DFT results

formula; symmetry; system; theory; work function Φ [eV]
TaHfYB₆; P6̄m2; (112̄1) slab; r2SCAN meta-GGA; 3.84
PrPa2O6; P-3m1; (01-13) surface; r2SCAN meta-GGA; 2.79